{"formula": "borophosphosilicate glass (BPSG) with 3 B and 2 P atoms per 14 Si atoms (Si28B6P4O75 cell)", "case": "one HCl molecule, guest stationary in the most stable position of one cell, its centre 3.12 Å from the nearest atom of the empty glass, nearest guest–host pair H–O at 1.72 Å", "xc": "r2SCAN+rVV10", "remark": "the glass is a bond-switching model; for the intact gas, which may also react with the glass", "guest harm. vib. freq. (highest, glass fixed) [cm-1]": 2300, "guest harm. vib. freq. (2nd highest, glass fixed) [cm-1]": 700, "3rd highest guest harmonic frequency in the frozen-host approximation [cm-1]": 580, "4th highest harmonic frequency from the guest-only partial Hessian [cm-1]": 130, "5th highest harmonic frequency from the guest-only partial Hessian [cm-1]": 100, "6th highest harmonic frequency from the guest-only partial Hessian [cm-1]": 70}
{"formula": "Rh", "sg": "Fm-3m, No. 225", "case": "free-standing [110] NW (diameter 0.96 nm), temperature 300 K, axial current flow, 14 atoms in the 1D unit cell", "xc": "RPBE on rescaled r2SCAN geometries", "remark": "not checked against measurements; functionals differ widely on its moments", "ballistic conductance G with a rigid -0.2 eV shift of the Fermi level [G₀]": 17.5, "ballistic conductance G with a rigid -0.1 eV shift of the Fermi level [G₀]": 14.7, "ballistic conductance G with a rigid +0.1 eV shift of the Fermi level [G₀]": 17.4, "ballistic conductance G with a rigid +0.2 eV shift of the Fermi level [G₀]": 15.3}
{"formula": "gas-phase reaction MoI4 + NH3 → MoI3(NH2) + HI", "xc": "transition-state theory on PBE0-D3(BJ)", "remark": "not checked against measurements; the saddle lies below the separated products; the barrier from the reactants' complex may be much higher", "log10(k′/s⁻¹), with k′ the pseudo-first-order rate constant at 100 Pa co-reactant and 200 °C": -3.5, "log10(k′/s⁻¹), with k′ the pseudo-first-order rate constant at 100 Pa co-reactant and 300 °C": -2.3, "log10(k′/s⁻¹), with k′ the pseudo-first-order rate constant at 100 Pa co-reactant and 400 °C": -1.4}
{"formula": "Mo", "sg": "Im-3m", "case": "free-standing 1.18 nm thick (111) film, 13 atomic layers, 300 K, current along [10-1]", "xc": "r2SCAN", "remark": "not checked against measurements", "Sharvin conductance per unit width with EF shifted by -0.2 eV [G₀/nm]": 9.72, "Sharvin conductance per unit width with EF shifted by -0.1 eV [G₀/nm]": 8.40, "Sharvin conductance per unit width with EF shifted by +0.1 eV [G₀/nm]": 6.32, "Sharvin conductance per unit width with EF shifted by +0.2 eV [G₀/nm]": 7.43}
{"formula": "gas-phase ion-pair formation e⁻ + CH2FCN → CH2FC⁻ (as loosely held pieces) + N⁺ + e⁻", "case": "parent molecule: fluoroacetonitrile", "xc": "ωB97M-V//ωB97X-D3(BJ)", "remark": "not checked against measurements", "reaction threshold energy from thermochemistry at 0 K [eV]": 18.95}
{"formula": "InH2⁺ formation from gas-phase InH2Br (e⁻ + InH2Br → InH2⁺ + Br + 2e⁻)", "xc": "B2GP-PLYP-D3(BJ)//ωB97X-D3(BJ)", "remark": "not checked against measurements", "reaction threshold energy from thermochemistry at 0 K [eV]": 10.33}
{"formula": "aqueous germanium–germanium bond oxidation in the Ge(GeH3)3–GeH3 cluster model of Ge with HO2⁻ as the oxidant", "case": "with 3 extra water molecules treated explicitly, 1 mol L⁻¹ etchant, oxidation via a multistep mechanism", "xc": "B3LYP-D4/C-PCM", "remark": "this method missed its lab check; ωB97M-V's barriers for Ge and SiGe are far above those from measured etch rates", "Gibbs free energy increase at 25 °C between the two points that define the ωB97M-V barrier [kJ mol⁻¹]": 110.9}
{"formula": "AlMo3", "sg": "Pm-3n, No. 223", "case": "O bound to the Mo vacancy, O coordination: 1 Al + 3 Mo, incl. E_f of the Mo vacancy, μ_O from O2(g), μ_Mo from elemental Mo", "xc": "PBEsol on rescaled r2SCAN geometries", "remark": "not checked against measurements", "E_sol (no ZPE) [eV]": 1.10, "solution energy including r2SCAN zero-point energy [eV]": 1.12}
{"formula": "non-crystalline Al2O3 with 7.2 surface OH groups per square nanometer", "case": "reaction C2H6ClOSi* + H* → C2H7ClOSi at a full inhibitor layer of dichlorodimethylsilane (bound by SiMe2Cl2 + H* → SiC2H6Cl* + HCl; 3.6 per nm²), in-plane cell area 1.11 nm²", "xc": "HSE06-D3(BJ)//r2SCAN+rVV10", "remark": "r2SCAN+rVV10 missed its lab check on layers' densities and losses; one patch of a glass that a learned potential made; the slab has a lower form", "activation energy [eV]": 0.71, "reaction energy to the adsorbed products [eV]": 0.64, "overall reaction energy to the desorbed, non-interacting products [eV]": 1.51, "desorption energy E_des of the gas-phase product [eV]": 0.87}
{"formula": "Ti3SiC2", "sg": "P63/mmc", "case": "W on Si's site", "xc": "RPBE on r2SCAN geometries", "remark": "not checked against measurements", "defect formation energy of dissolved W, chemical potentials fixed by bulk W and bulk Si [eV]": 2.11}
{"formula": "amorphous In-Ga-Zn-O (In:Ga:Zn = 3:1:1)", "case": "O atom (bonded to 3 In and 1 Ga; 2.01 Å from the defect) at interstitial H (charge -1; as a hydroxyl; nearest metals Zn at 2.3 Å, Zn at 2.5 Å, In at 2.5 Å, In at 2.8 Å and Ga at 3.0 Å)", "xc": "r2SCAN", "remark": "not checked against measurements; a learned potential made the glass; metals trap two of the electrons, and in HSE06 such forms are almost never as stable as charge +1; includes a lasting rearrangement of the glass; without the cell's charged background, about 0.2 eV higher per unit of positive charge; with the core hole its sign may differ", "initial-state contribution to the O 1s binding energy shift from the average over O atoms in the defect-free film [eV]": 0.05, "initial-state ΔBE(O 1s) vs. the same atom without the defect [eV]": -0.05}
{"formula": "tetragonal (P42/nmc) ZrO2 co-doped with Gd on 6.25% and Ti on 3.12% of the cation sites, with compensating vacancies on 1.56% of the O sites", "case": "zero external stress, random alloy modelled by one Zr29Gd2TiO63 SQS", "xc": "LDA", "remark": "the same calculation in r2SCAN+rVV10 missed its lab check", "mean static relative permittivity at constant strain": 35.7, "minimum principal value of the static relative permittivity tensor at fixed strain": 23.9, "intermediate principal value of the clamped static dielectric tensor": 38.3, "highest principal static k value at fixed strain": 44.9}
{"formula": "Si vacancy close to the interface of a Si0.5Ge0.5 epilayer pseudomorphically strained to Si(001)", "case": "4.9 Å from interface 1 on the Si0.5Ge0.5 side, at a site with 2 Ge and 2 Si nearest neighbours", "xc": "HSE06", "remark": "one site in one model; this method missed its lab check", "trap energy ET − Ev in Si0.5Ge0.5 band-edge reference, vertical transition -1 → -2 [eV]": 0.72, "E(q = -2, geometry of q = -1) − E(q = -2, relaxed geometry) [eV]": 0.12, "trap energy ET − Ev in Si0.5Ge0.5 band-edge reference, vertical transition -2 → -1 [eV]": 0.43, "E(q = -1, geometry of q = -2) − E(q = -1, relaxed geometry) [eV]": 0.17, "mass-weighted atomic displacement on charge capture or emission, ΔQ (-1/-2) [amu^½ Å]": 3.2}
{"formula": "Cl in place of O in a stack of (010) monoclinic HfO2 between (111) Pt electrodes", "case": "2.1 Å from the terminating plane of the electrode at interface 1, local bonding 2 Hf + 1 Pt, density per area 9.4×10¹³ cm⁻²", "xc": "HSE06", "remark": "one site in one model; run without spin; not checked against measurements", "formation energy at the metal gate Fermi level, chemical potentials from Cl2 and O2 molecules [eV]": 1.35}
{"formula": "SiMe3(NHSiMe3) adsorbed on amorphous SiO2 with 4.1 F per nm²", "case": "associative (non-dissociative) adsorption at 0.69 nm⁻²", "xc": "RPBE-D3//r2SCAN+rVV10", "remark": "not checked against measurements; one small patch, and a learned potential made the glass; the surface is metastable, as it has a lower form", "Ead (negative values indicate attraction to the surface) [eV]": -0.66}
{"formula": "interstitial N in a stack of monoclinic HfO2(001) between Ti3AlC(001) electrodes", "case": "in the electrode's outer plane at interface 1, 7.5×10¹³ per cm²", "xc": "r2SCAN", "remark": "one site in one model; only its sign was checked against measurements", "Δφbn (positive if EWF rises) [eV]": -0.02}